compound  space group  system  method  remark  highest phonon wavenumber at q = 0 (without LO–TO splitting) [1/cm]
RhNi$_3$Cu$_4$  I4/mmm  -  GGA-PBEsol  without LO-TO splitting  283
RuFeO3  R3c  -  CHGNet 0.3.0 (machine-learned potential)  doubtful: it relaxed to a cell whose proportions differ from the given one's by over 8%; without LO-TO splitting  714
Ta$_6$HgAu  P4/mmm  -  PET-OMAD-S (machine-learned potential)  without LO-TO splitting  180
NiAl$_2$Cu$_3$  Pmmm  -  GGA-PBEsol  without LO-TO splitting  347
GeSi$_{12}$C  R3m  -  MACE-MPA-0 (machine-learned potential)  without LO-TO splitting  620
BaMn$_2$Al$_2$  I4/mmm  -  r²SCAN  without LO-TO splitting  235
Sc4MnPd2Zn  R-3m  -  PET-OMat-S (machine-learned potential)  without LO-TO splitting  242
C$_2$H$_3$AuClN  P2$_1$/m  pressure: 1.5 GPa  r2SCAN+D3(BJ)  without LO-TO splitting  3126
Ge6Se5Te  C2/m  -  MACE-MPA-0 (machine-learned potential)  without LO-TO splitting  188
Ga6As5Sb  P3m1  -  GFN1-xTB (tight binding)  without LO-TO splitting  246
Au$_2$In$_2$S$_3$Te  C2  -  GGA-PBEsol  without LO-TO splitting  331
TaWB  P4/mbm  -  GGA-PBEsol  without LO-TO splitting  583